Simulation summary

We ran r2SCAN molecular dynamics on the recoil ejection of MoCl2 from the surface of surface obtained by adding 4.8 Cl atoms per nm² to bare Mo(110) (outward normal recoil on the MoCl2 moiety as a whole, bridging ligands shared with neighbours included, surface coordination 10 Mo-Mo/4 Cl-Mo, Mo 1.82 Å down from the highest atom, 0.84 nm² surface cell, 0 K, 9.885 eV, one trajectory) and found that its magnetic moment within the MoCl2's atomic spheres (at 197.96 fs) is 3.28 μB and its magnetic moment within the MoCl2's atomic spheres (at 264.94 fs) is 3.27 μB.